Computed values

MACE-MPA-0 (machine-learned potential) predicts that KFeTa$_2$O$_6$ [Fm$\bar{3}$m] (remark: not the ground state; without LO-TO splitting) has a highest optical phonon frequency at Γ of 855 cm^-1.

MS-PBEl predicts that Sc$_2$FeAl$_4$Sn$_2$ [I4/mmm] has a volume per atom of 19.1 Å³ per atom.

rMS-RPBEl predicts that TiAg2Al [P4/mmm] has an average DOS within approximately ±0.2 eV of the Fermi level of 0.543 states/eV per atom, a mean Fermi velocity ⟨v$_F$⟩ of 5.399 10⁵ m/s, a spin polarization near the Fermi level of 10.57 % and a maximum site-projected spin moment of 0.867 μ_B.

HSE06 predicts that HfFe$_2$O [Cmmm] (parallel spins) has a calculated VBM–CBM gap of 0.00 eV.

LDA gives Bi3SbSe2Te4 [Pm] (remark: doubtful: it includes the strain energy of another functional's geometry) a ΔH$_f$ of -0.23 eV/atom.

PET-OMat-S (machine-learned potential) gives RuNi$_2$Pt$_2$Pd [I$\bar{4}$m2] a ΔH$_f$ of -0.01 eV/atom.

rev-vdW-DF2 predicts that NbMoSe$_4$ [P$\bar{3}$m1] has a volume per atom of 21.2 Å³ per atom.

HSE06 gives YSc$_2$InN$_4$ [Pmmm] a calculated VBM–CBM gap of 1.73 eV.